Computed values

At the r2SCAN meta-GGA level, CrW3O12 [Cm] (pressurized to 5 GPa) shows a volume of 13 Å³ per atom.
According to GGA-PBE, BiTb2O2 [I4/mmm] ((100) biaxial strain, ε = -3%) has a net magnetic moment of 2.4 μB per atom.
According to CHGNet 0.3.0 (machine-learned potential), Sn6CuAg5 [P-3m1] ((0001) biaxial strain, ε = -1.5%) has an energy relative to the unstrained cell of 1.653 meV/atom and a mean in-plane stress, positive in tension of -0.688 GPa.
At the rSCAN level, carobbiite (KF) (pressurized to 2.5 GPa) shows a calculated band gap of 7.2 eV. In the lab, KF (NaCl structure, Fm-3m) at ambient pressure shows a band gap of 11.0 eV (approximate value).